{"compound": "orthorhombic InGaSb2", "space_group": "C222", "method": "r²SCAN", "density of states within about 0.4 eV of the Fermi level [states/eV per atom]": 0.399}